DFT results

a (010)-oriented monoclinic RbGeF₂Cl surface [P2₁/m] (9.0 Å film) was studied in DFT (r2SCAN), where its surface energy σ equals 0.2 J m-2. Within DFT-PBEsol, a neutral antimony vacancy (Vac_{Sb}) (next to 8 Ti and 2 V) in monoclinic Ti₁₀VSb₅ [C2] (32-atom cell, from the pure elements) is found to have a formation energy of 4.0 eV. Within HSEsol, antimony at the silicon position (SbSi) in Heusler MnCo₂Si (1 in 8) is found to have a mean density of states in a window of roughly ±0.4 eV centred on E_F of 0.248 states/eV per atom, an electron spin polarization in an energy window around E_F of 34.03 %, a net μ_spin per cell of 41.31 μ_B and a maximum spin magnetic moment on a single atom of 3.528 μ_B. Arsenic at the oxygen position (As_{O}) (next to 1 V) in cubic ZrV₂O₇ [Pa-3] (1 in 28) was studied in vdW-DF-cx, where its computed energy separation between the highest filled and lowest empty states equals 0.717 eV. monoclinic Au₃CuIn [P2₁/c] was studied in DFT (r2SCAN), where its V/N equals 17 Å^3/atom. Within MEAM (force field), monoclinic PdNi₄ [C2/m] is found to have a lowest optical phonon frequency at Γ (imaginary shown as negative) of 139.7 cm⁻¹. The (110) surface of Ru4RhPt3 [P4mm] (5.7 Å film) was studied in hybrid DFT (HSE06), where its work function φ equals 5.1 eV. cubic MgRh₂In [Fm-3m] was studied in vdW-DF3-opt1 (remark: doubtful: it includes the strain energy of another functional's geometry), where its enthalpy of formation equals -0.5 eV atom⁻¹. triclinic Si₅Ge₃N₁₆ [P-1] was studied in DFT-PBEsol, where its energy relative to the composition-weighted average of SiN₂ and GeN₂ in their Pa-3 forms equals 13.73 meV per atom. The (100) surface of Fr2MoOCl5 [I4mm] (3.6 Å film) was studied in hybrid DFT (HSE06), where its mean NN distance equals 2.504 Å, its height difference between the highest and lowest nuclei in the film equals 3.384 Å and its minimum nearest-neighbour distance equals 1.660 Å. Within OFR2, triclinic SnSbTe₃ [P-1] is found to have a mean density of states in a window of roughly ±0.4 eV centred on E_F of 0.436 states/eV per atom. The (001) surface of NaO2Cl [C2/c] (11.4 Å film) was studied in HISS, where its computed minimum direct band gap equals 5.439 eV. Within hybrid DFT (HSE06), a (10-10)-oriented hexagonal Mg₃NiIn₃Ge₂ surface [P-62m] (18.8 Å film) is found to have a mean density of states in a window of roughly ±0.2 eV centred on E_F of 0.245 states/eV per atom. Within mBEEF, Ir3Al4 [R-3m] (remark: doubtful: it includes the strain energy of another functional's geometry) is found to have an enthalpy of formation of -0.9 eV atom⁻¹. Within DFT (r2SCAN), neutral antisite zirconium on the titanium sublattice (ZrTi) (site 1 of 2) in rhombohedral ZrTi₄N₂ [R-3m] (28-atom cell) is found to have a mean radial displacement of the defect's first coordination shell (positive outward) of 0.066 Å and a greatest distance moved by any host atom of 0.076 Å. monoclinic Ga₃Al₂P₂As₃ [Cm] was studied in DFT (r2SCAN), where its unit cell dimension a equals 13.10 Å, its b-axis lattice constant equals 3.951 Å and its unit-cell parameter c equals 9.675 Å. Within r²SCAN-L, the (100) surface of Ti2Al5 [C2/m] (11.3 Å film) is found to have a work function φ of 3.7 eV. a (11-20)-oriented rhombohedral CsSrBr₃ surface [R3c] (8.4 Å film) was studied in PBEsol+D3(BJ) (remark: doubtful: it includes the strain energy of another functional's geometry), where its surface energy σ equals 0.3 J m-2. Within rev-vdW-DF2, trigonal W₂SSeTe₂ [P3m1] is found to have a unit cell dimension a of 3.377 Å and a unit-cell parameter c of 13.45 Å. Within hybrid DFT (HSE06), Ti5NbC3 [C2/m] is found to have a mean density of states in a window of roughly ±0.4 eV centred on E_F of 0.398 states/eV per atom. Within hybrid DFT (HSE06), a (11-20)-oriented trigonal Ru₂Co₃Ni surface [P3m1] (5.2 Å film) (remark: doubtful: the cells may be in different spin or electronic states, so their differences needn't come from the stated change) is found to have a mean density of states in a window of roughly ±0.2 eV centred on E_F of 0.384 states/eV per atom and an electron spin polarization in an energy window around E_F of 3.62 %. Within DFT (LDA), monoclinic ScIn₂AlGaN₅ [Cm] is found to have a V/N of 13 Å^3/atom. Within r²SCAN50, vanadium at the titanium position (site 3 of 3) in monoclinic Ti₃SiO₈ [Pm] (1 in 6) is found to have a computed maximum bandgap in the neighbourhood of the Fermi energy of 7.551 eV, a computed energy separation between the highest filled and lowest empty states of 7.551 eV, a net μ_spin per cell of 1 μ_B and a maximum spin magnetic moment on a single atom of 0.821 μ_B. The (110) surface of Cd2OSe [Cmc21] (10.8 Å film) was studied in DFT (r2SCAN) (remark: doubtful: the cells may differ in a second way, such as a distortion that only some of them made, so their differences needn't come from the stated change), where its ionisation energy equals 5.8 eV. Within SevenNet-l3i5 (machine-learned potential), a neutral Al-on-Ti antisite (14-fold site) in Ti6Al2P [P-62m] (54-atom cell, from the pure elements) is found to have a formation energy of 0.4 eV. Within SevenNet-l3i5 (machine-learned potential), orthorhombic Zr₃Rh₂PdAl₂In [Amm2] (remark: doubtful: it relaxed to a cell whose proportions differ from the given one's by over 8%) is found to have a Voigt–Reuss–Hill shear modulus of 18.43 GPa, an E_Hill of 52.47 GPa, a highest Γ-point phonon frequency of the simulation cell of 296.4 cm⁻¹, an energy relative to the composition-weighted average of Zr₃Rh₂PdAl₃ and Zr₃Rh₂PdIn₃ in their P-62m forms of -19.39 meV per atom, a Poisson's ratio (Voigt–Reuss–Hill average) of 0.424 and a longitudinal wave velocity of the polycrystalline aggregate of 4.328 km s⁻¹. Within N12, tungsten at the zinc position (WZn) in LN-type ZnTiO₃ (1 in 8) (remark: doubtful: it includes the strain energy of another functional's geometry) is found to have a ΔE_sub of 2.0 eV. Within r²SCAN+SOC, a neutral osmium vacancy (VOs) in tetragonal PbOsO₃ [I4₁/amd] (40-atom cell) is found to have a mean density of states in a window of roughly ±0.4 eV centred on E_F of 0.522 states/eV per atom. Within hybrid DFT (HSE06), a (001)-oriented monoclinic Ba₄Sr₂Ca₃ surface [C2/m] (9.9 Å film) is found to have a work function φ of 2.3 eV. Within TM, tin at the aluminum position (SnAl) in rhombohedral Ca₂MgAl₃ [R-3m] (1 in 24) is found to have a mean density of states in a window of roughly ±0.4 eV centred on E_F of 0.550 states/eV per atom. Calcium at the strontium position (CaSr) in orthorhombic SrCuO₂ [Cmcm] (1 in 8) was studied in DFT (r2SCAN), where its mean density of states in a window of roughly ±0.4 eV centred on E_F equals 0.174 states/eV per atom. Within r²SCAN+D4, a (11-20)-oriented trigonal BaBePH surface [P3m1] (9.9 Å film) is found to have an ionisation energy of 3.7 eV.